PBE0 gives orthorhombic ordered Sc0.25Ga0.25Al0.5N (space group Cmmm) (+2.4% [100] uniaxial strain) a theoretical VBM–CBM gap of 4.07 eV.
HSE06 predicts that trigonal ordered CdSe0.5S0.5 (space group P3m1) ((3,3) superlattice) has a theoretical VBM–CBM gap of 1.64 eV.
TM gives rhombohedral Mo3AsP2 (space group R32) a theoretical VBM–CBM gap of 0.00 eV.
LDA (VWN) predicts that monoclinic Pd2CuZn intermetallic (space group C2/m) has a theoretical VBM–CBM gap of 0.00 eV.
r²SCAN gives orthorhombic barium copper arsenide BaCuAs2 (space group Cmcm) (with the lattice vectors of BaPdAs2) a theoretical VBM–CBM gap of 0.00 eV.
LDA (VWN) gives baddeleyite-type hafnium oxide a theoretical VBM–CBM gap of 3.89 eV. Measurements on it find a band gap of 5.8 eV (monoclinic).
HSE06 gives YNi3Cu2 (space group P6/mmm) a theoretical VBM–CBM gap of 0.00 eV.
r²SCANh gives triclinic In5SnSb3Te (space group P1) a theoretical VBM–CBM gap of 0.39 eV.
optPBE-vdW predicts that rhombohedral ordered In0.2Ga0.8P0.2Sb0.8 (space group R3m) has a theoretical VBM–CBM gap of 0.00 eV.
HISS gives LaCaAuAg (space group F-43m) (on the lattice of SrCaAuAg) a theoretical VBM–CBM gap of 0.00 eV.
PBEsol0 gives orthorhombic B3NP2 (space group Imm2) (-3% [010] uniaxial strain) a theoretical VBM–CBM gap of 2.27 eV.
r²SCAN50 predicts that HP1-silicon disulfide has a theoretical VBM–CBM gap of 6.86 eV.
HSE06 predicts that NaK3ZrSe4 (space group P-43m) (on the lattice of NaAg3ZrSe4) has a theoretical VBM–CBM gap of 2.52 eV.
GLLB-SC predicts that hexagonal ScAlCO (space group P6_3mc) has a theoretical VBM–CBM gap of 2.52 eV.
rev-vdW-DF2 predicts that tetragonal RhPd5 intermetallic (space group P4/mmm) (-3% equibiaxial strain in (100), other strain components zero) has a theoretical VBM–CBM gap of 0.00 eV.
BEEF-vdW predicts that tetragonal Ti2Ir intermetallic (space group I4/mmm) has a theoretical VBM–CBM gap of 0.00 eV.